DFT results

oxygen vacancy (V_O) close to the interface of ZnO(11-20) with amorphous Al2O3, site in the amorphous Al2O3 film, 3.5 Å off interface 2, CN = 3 (Al)
functional: HISS
remark: one site in one model; one charge is only metastable; a nearby site is lower; a lower state of another sort isn't counted; not converged with the cell's size; a lower structure may be missing; the same calculation in HSE06 missed its lab check
(+2/+1) charge transition level above the VBM of ZnO: 3.58 eV